First-principles data

According to r2SCAN+rVV10, Ni3Ti2As4 [P-6m2, No. 187] has a heat of formation of -0.58 eV atom⁻¹.